Computed values

Mo(CO)6 adsorbed on bare Pd(111), coverage 0.95 per nm², intact
functional: r2SCAN+rVV10
remark: at best metastable, as a reacted form is lower in r2SCAN+rVV10
net Bader charge on the adsorbate: -0.30 e
work function change on adsorption: 0.17 eV

HfZrO4 (Pc), Ti on Hf's site next to interstitial H, polar orthorhombic phase, Hf and Zr in alternate (001) planes, charge 0, C1 symmetry, atom: the defect's H, with 1 O, 1 Ti and 1 Zr as neighbours
functional: r²SCAN
distance H···O (to the nearest acceptor that the O-H faces): 2.09 Å
distance O···O (to the nearest acceptor that the O-H faces): 2.78 Å
angle O-H···O (to the nearest acceptor that the O-H faces): 127 degrees

amorphous 1:4:1 indium-gallium-zinc oxide, O atom (neighbours Ga at 1.84 Å (which has 4 O), Ga at 1.84 Å (3 O), Ga at 1.95 Å (6 O); 2.94 Å from the defect) at an O vacancy with one H 3.7 Å away (charge 0; as H on metal; the missing O was bonded to 3 Ga; the metals nearest to the vacant site are Ga at 1.5 Å, Zn at 2.1 Å, Ga at 2.6 Å, Ga at 3.1 Å and In at 4.0 Å)
functional: HSE06 on r2SCAN geometries
remark: not checked against measurements; a learned potential made the glass; this form is never the stable one in HSE06
isotropic ¹⁷O hyperfine coupling: -45.9 MHz
principal ¹⁷O hyperfine value (smallest in size): -31.6 MHz
principal ¹⁷O hyperfine value (middle in size): -31.9 MHz
principal ¹⁷O hyperfine value (largest in size): -74.2 MHz

the reaction BCl* → B* + Cl* on Rh(100)
functional: rev-vdW-DF2
remark: not checked against measurements
reaction energy (each species adsorbed separately): -0.71 eV